Simulation summary

AlMn (P4/mmm) by PBEsol (remark: not the ground state) -> calculated band gap E$_{g}$ 0.0 eV
In$_{4}$NPAs$_{2}$ (#156) by PET-OMAD-S (machine-learned potential) -> atomic volume 24 Å³ per atom